Computed values

Formula & Space group & Case & Method & Result \\
\hline
ordered PbS$_{0.25}$Se$_{0.75}$ & I4/mmm, #139 & under uniaxial strain of +0.75% in the [001] direction & PET-OMAD-S (machine-learned potential) & energy relative to the unstrained structure 0.568 meV atom⁻¹; stress along the uniaxial loading direction (positive for tension) 0.872 GPa \\
33R-SiC & - & under uniaxial strain of +3% in the [11$\bar{2}$0] direction & MEAM (force field) & energy relative to the unstrained structure 10.03 meV atom⁻¹; stress along the uniaxial loading direction (positive for tension) 10.28 GPa \\
ordered InP$_{0.5}$As$_{0.5}$ & P$\bar{4}$m2, #115 & +2% (110) biaxial strain, out-of-plane dimension fixed & GGA-PBE & energy relative to the unstrained structure 7.766 meV atom⁻¹; mean biaxial stress (tension positive) 2.148 GPa \\
MoSSe & P$\bar{6}$m2, #187 & shear strain of +3.6% between the [1$\bar{1}$00] and [11$\bar{2}$0] directions & GFN1-xTB (tight binding) & energy relative to the unstrained structure 3.909 meV atom⁻¹; τ$_{shear}$ 1.835 GPa \\
ordered InGa$_{0.5}$Al$_{0.5}$O$_{3}$ & Cm, #8 & (100) plane strained biaxially by +1% & MACE-MPA-0+D3(BJ) (machine-learned potential) & energy relative to the unstrained structure 1.382 meV atom⁻¹; mean biaxial stress (tension positive) 1.854 GPa \\
ordered Cd$_{0.8}$Zn$_{0.2}$Se$_{0.2}$S$_{0.8}$ & Cm, #8 & under uniaxial strain of -2.4% in the [010] direction & BLYP & energy relative to the unstrained structure 2.659 meV atom⁻¹; stress along the uniaxial loading direction (positive for tension) -1.366 GPa \\
ordered Si$_{0.125}$Ge$_{0.875}$ & Cm, #8 & +2% (010) biaxial strain, out-of-plane dimension fixed & Tersoff (force field) & energy relative to the unstrained structure 10.43 meV atom⁻¹; mean biaxial stress (tension positive) 3.585 GPa \\
ordered Mg$_{0.5}$Cd$_{0.5}$GaAlO$_{4}$ & Imm2, #44 & under uniaxial strain of +1% in the [100] direction & CHGNet 0.3.0 (machine-learned potential) & energy relative to the unstrained structure 0.519 meV atom⁻¹; stress along the uniaxial loading direction (positive for tension) 1.536 GPa \\